DFT results

| Crystal | Symmetry | Theory | Result |
|---|---|---|---|
| C14H15NO4 | P-1 | r2SCAN+rVV10 | effective mass of holes in a direction inclined at 11° to [1−10] 1.8 m_e; effective mass of holes in a direction inclined at 9° to [110] 3.3 m_e |
| CoAl2Se4 | R-3m | r2SCAN+rVV10 | hole effective mass in the ab plane 0.81 m_e |
| C20H12Cl2N2Pd | P-1 | r2SCAN+rVV10 | effective mass of holes in a direction inclined at 11° to [10−1] 7.8 m_e; effective mass of holes in a direction inclined at 27° to [101] 16 m_e; hole effective mass at 2° from the normal to the ac plane 41 m_e |
| RbTmHgTe3 | Cmcm | r2SCAN+rVV10 | hole effective mass along [100] 0.17 m_e; hole eff. mass (c direction) 0.97 m_e; effective mass of holes in the b direction 2.2 m_e |